Computed values

ordered Ga0.75Al0.25Sb (Amm2, #38); r2SCAN; lowest optical phonon at the zone centre (negative if imaginary): 45.97 cm⁻¹; mean lattice thermal conductivity at 300 K: 35.52 W/(m K); mean lattice thermal conductivity at 300 K with a single isotope of each element: 36.25 W/(m K)